Simulation summary

r2SCAN gives ordered HfZrMo0.75W0.25Ir (P-43m, #215) ((001)-plane biaxial strain: +1.5%) a density of states within about 0.4 eV of the Fermi level of 0.791 states/eV per atom, an energy relative to the unstrained cell of 9.038 meV/atom and a mean in-plane stress, positive in tension of 5.409 GPa.
r2SCAN+rVV10 gives platinum pernitride (PtN2) (Pa-3, #205) a hole mass (harmonic mean over directions) of 0.268 m_e.